Computed values

an O vacancy near the interface of amorphous Al2O3 on ZnO(11-20) (2.3 Å into the amorphous Al2O3 from interface 2, at a site bonded to 3 Al) was studied in TASK (remark: one site in one model; shallow levels aren't counted; a nearby site is lower; a lower state of another sort isn't counted; a lower structure may be missing), where its stable charge with the Fermi level at the VBM of ZnO equals 2 e and its stable charge with the Fermi level at the CBM of ZnO equals 0.00 e.